Simulation summary

Hf2ZrSiO8 (I-42m) (constrained to the Hf2ZrGeO8 lattice) was studied in HISS, where its computed direct band gap equals 6.739 eV.

Within LDA, LaSn2 (P-3m1) is found to have a formation energy of -0.59 eV atom⁻¹.